DFT results

DFT-PBE run on CdMnO₂ (space group R3m) (remark: not the ground state) finished: magnetic moment = 1.2 μB per atom
r2SCAN+rVV10 run on CdZnTe2 (space group P-3m1) finished: hole mass (harmonic mean over directions) = 0.348 m_e
DFT-PBEsol run on Ga₆TeSe₂S₃, 2D slab, uniaxial strain ε_xx = +1.6%, x ∥ shortest lattice vector (remark: doubtful) finished: electron affinity = 4.3 eV
DFT-PBEsol run on SnGeO₄ (space group Pmn2₁), +2% axial strain in the [100] direction finished: hole mass (harmonic mean over directions) = 1.448 m_e, energy relative to the unstrained cell = 3.909 meV/atom, uniaxial stress, positive in tension = 5.910 GPa